| crystal | case | method | remark | reaction energy from the separated reactants to the adsorbed products [eV] | reaction energy between isolated reactants and isolated products [eV] | ΔE_des (gaseous product) [eV] |
|---|---|---|---|---|---|---|
| O-MoOF₃*-bearing amorphous HfO₂ surface with 6.7 OH per nm², made by O-H* + MoOF₄ → O-MoOF₃* + HF | reaction MoOF3* + H2 → MoHOF2* + HF, 1.19 nm² cell | r²SCAN+rVV10 | not checked against measurements; one patch of a glass that a learned potential made; the precursor's own reaction is doubtful | 0.89 | 1.49 | 0.60 |